Simulation summary

HSE06+SOC run on monoclinic LaYO2(O2) (Cm, No. 8), p-type transport finished: peak τ-scaled power factor σS²/τ at 300 K = 24 ×10¹⁰ W/(m K² s), peak τ-scaled power factor σS²/τ at 600 K = 37 ×10¹⁰ W/(m K² s), peak τ-scaled power factor σS²/τ at 900 K = 41 ×10¹⁰ W/(m K² s)